First-principles data

Within r²SCAN, the rhenium-vacancy pair (Re_W–V_Se) in 2H-tungsten(IV) selenide (2H polytype, at the measured lattice, charge +1, atom: Se with 1 Re at 2.50 Å and 2 W at 2.52 to 2.53 Å, 2.5 Å from the defect) is found to have a Se Bader charge q (ground state) of -0.42 e and a Bader charge difference Δq of Se (defective minus pristine crystal) of 0.12 e.